BeHg4Se5 (I-4) was studied in PET-OMAD-S (machine-learned potential), where its formation energy per atom equals -0.31 eV atom⁻¹.